DFT results

- bare GaN(10-10), C atom (in C5H7O2; bonded to O and 2 C; one of 2 alike) of reacted acetylacetone (enol) (split into C5H7O2 (on Ga) and H (on N)), coverage 1.01 per nm²: PBEsol ΔSCF on r²SCAN+rVV10 geometries (remark: its lab check passed, but had no case like this; other products may be lower; less sure, as electrons probably drifted into a level that the hole pulls down) E$_{B}$(C 1s) (adsorbate-free surface E$_{vac}$ = 0, calibrated to one experimental line) 291.83 eV
- the gas-phase ion-pair formation e⁻ + C2H5F → CH3CHF⁺ + H⁻ + e⁻, parent molecule: fluoroethane: B2GP-PLYP-D3(BJ)//ωB97X-D3(BJ) (remark: not checked against measurements) thermochemical onset at 0 K 11.46 eV
- gas-phase reaction SiMe3(tBu) → SiHMe3 + Me2C=CH2: CCSD(T)//PBE0-D3(BJ) (remark: not checked against measurements) enthalpy of activation at 298 K (one step) 380.7 kJ mol⁻¹
- gas-phase reaction Ir(CO)3(NO) → Ir(CO)2(NO) + CO: CCSD(T)//PBE0-D3(BJ) (remark: not checked against measurements) bond dissociation enthalpy, ΔH_298 113.2 kJ mol⁻¹
- splitting of SiF$_{3}$N(CH$_{3}$)$_{2}$* into N(CH$_{3}$)$_{2}$* + SiF$_{3}$* on the mixed cobalt/silicon-terminated CoSi(100) surface: harmonic transition-state theory on RPBE//rev-vdW-DF2 (remark: the saddle is mainly another motion than the bond's breaking; the reactant is unbound in this method, so this means little) log10 of the rate constant of the forward reaction in s⁻¹ at 200 °C 5.4, log10 of the rate constant of the forward reaction in s⁻¹ at 300 °C 6.6, log10 of the rate constant of the forward reaction in s⁻¹ at 400 °C 7.4
- the gas-phase dissociative electron attachment e⁻ + AlCl(NH3) → AlCl⁻ + NH3: CCSD(T)//ωB97X-D3(BJ) (remark: not checked against measurements) thermochemical onset at 0 K 0.29 eV
- tetragonal (P42/nmc) HfO2 with N on 1.56% of the anion sites and F on 1.56% of the anion sites, stress-free, Hf32O62NF cell: DFT-LDA (remark: not checked against measurements) mean electronic dielectric constant 5.24
- surface reaction SiH$_{3}$SiH$_{2}$_ads → SiH$_{3}$_ads + SiH$_{2}$_ads over Cu(111): harmonic transition-state theory on rev-vdW-DF2 (remark: this method missed its lab check on barriers) log10 of the rate constant of the forward reaction in s⁻¹ at 200 °C 11.3, log10 of the rate constant of the forward reaction in s⁻¹ at 300 °C 11.6, log10 of the rate constant of the forward reaction in s⁻¹ at 400 °C 11.8, log₁₀(k_−1/s⁻¹), reverse step, per site with θ = 1 for each reacting adsorbate, T = 300 °C 11.2